r2SCAN meta-GGA predicts that LiNi4O8 [F-43m] has a largest local moment of 0.27 μ_B, a net magnetization of 0.09 T, an abs(P(E_F)) of 100 % and an energy of the lowest non-ferromagnetic order relative to the ferromagnetic state of 4 meV per magnetic atom.
r²SCAN+U predicts that CaNiScO4 [P-1] (remark: the magnetic order is undecided) has a largest local moment of 1.62 μ_B, a net magnetization of 0.15 T and an energy of the lowest non-ferromagnetic order relative to the ferromagnetic state of 0.0 meV per magnetic atom.